Task: estimate the rev-vdW-DF2 result for scission of surface-bound MoO(OH)Br2 into surface-bound MoOBr2 and OH on Mo(111) (remark: this method missed its lab check).
Answer: activation energy from the adsorbed reactant 0.29 eV